Simulation summary

| Formula | System | Method | C-H distance at the transition state (a bond that the reaction forms) [Å] | Scissile C–H bond length in the transition structure [Å] | Lower bound on the imaginary frequency of the transition state [cm⁻¹] |
|---|---|---|---|---|---|
| diamond(100)-(2×1), with one H on each dimer atom | etch step (*C)2(*CH)CH + CH3(g) → (*C)2(*CH)C• + CH4(g) (CH3• taking H), 1.01 nm² cell | r²SCAN+rVV10 | 1.39 | 1.32 | 1502 |